Calculated properties

Calculations on the Ni-Pt-Au compound NiPt2Au [P4/mmm] with DFT (r2SCAN) yield a colour CIELAB (L*) of 86, a colour CIELAB (a*) of -1, a colour CIELAB (b*) of 5 and a colour CIELAB (C*) of 6. Calculations on Ba2Pd2GaAl [Ibam] with r2SCAN+rVV10 yield a colour CIELAB (L*) of 83, a colour CIELAB (a*) of 1, a colour CIELAB (b*) of 3 and a colour CIELAB (C*) of 3. With DFT (r2SCAN), we obtain for TiPdAu4 [C2/m] a colour CIELAB (L*) of 81, a colour CIELAB (a*) of 0.00, a colour CIELAB (b*) of -2 and a colour CIELAB (C*) of 2. With DFT (r2SCAN), we obtain for Ag2Te [P212121] a colour CIELAB (L*) of 73, a colour CIELAB (a*) of 2, a colour CIELAB (b*) of 2 and a colour CIELAB (C*) of 3. Calculations on copper silver antimonide (CuAgSb) [F-43m] with DFT (r2SCAN) yield a colour CIELAB (L*) of 58, a colour CIELAB (a*) of 8, a colour CIELAB (b*) of -33 and a colour CIELAB (C*) of 34. Calculations on Y3As2Se [P-3m1] with DFT (r2SCAN) yield a colour CIELAB (L*) of 58, a colour CIELAB (a*) of 1, a colour CIELAB (b*) of -8 and a colour CIELAB (C*) of 8. With DFT (r2SCAN), we obtain for the Zr-Ni-Pt-Zn compound Zr3NiPt2Zn3 [P-62m] a colour CIELAB (L*) of 81, a colour CIELAB (a*) of 0.00, a colour CIELAB (b*) of 4 and a colour CIELAB (C*) of 4. With DFT (r2SCAN), we obtain for the Y-Ir-Zn compound Y2IrZn [P2_1/m] a colour CIELAB (L*) of 75, a colour CIELAB (a*) of 5, a colour CIELAB (b*) of 1 and a colour CIELAB (C*) of 5. Calculations on the Ru-Pt compound RuPt [Pmmn] with DFT (r2SCAN) yield a colour CIELAB (L*) of 91, a colour CIELAB (a*) of 1, a colour CIELAB (b*) of 1 and a colour CIELAB (C*) of 1. With DFT (r2SCAN), we obtain for the Ni-Ga-Al compound Ni2GaAl2 [P-3m1] a colour CIELAB (L*) of 73, a colour CIELAB (a*) of 3, a colour CIELAB (b*) of 5 and a colour CIELAB (C*) of 6. Calculations on CaAu6Al3 [P1] with DFT (r2SCAN) yield a colour CIELAB (L*) of 86, a colour CIELAB (a*) of 1, a colour CIELAB (b*) of 4 and a colour CIELAB (C*) of 4. Calculations on PtZn2Ga [C2/m] with DFT (r2SCAN) yield a colour CIELAB (L*) of 77, a colour CIELAB (a*) of 0.00, a colour CIELAB (b*) of -2 and a colour CIELAB (C*) of 2.